First-principles data

Within r²SCAN, the (021) surface of YSnGe (space group Cmcm) is found to have an electron work function of 4.43 eV.

the MnTa3S6 (0001) surface (space group P6322) was studied in r2SCAN+rVV10, where its electron work function equals 3.92 eV.

Within r²SCAN, the Pt8Pb (11-20) surface (space group P-31m) is found to have an electron work function of 4.52 eV.

Within r²SCAN, the (10-12) surface of CsSc4SnO2Te2 (space group P-3m1) is found to have an electron work function of 3.04 eV.

Within r²SCAN, the Re2P (1 0 1) surface (space group Pnma) is found to have an electron work function of 4.82 eV.

Within r²SCAN, the (1 0 1) surface plane of omeiite (OsAs2) is found to have an electron work function of 4.97 eV.

Within r²SCAN, the TiInB (0001) surface (space group P-3m1) is found to have an electron work function of 3.57 eV.

the Ni2In2Ga (11-20) surface (space group P-3m1) (without spin polarization) was studied in GGA-PBEsol, where its electron work function equals 4.52 eV.